- wurtzite CdSe, F interstitial: r2SCAN+rVV10 nearest-neighbour F–Se distance, charge state +1 1.86 Å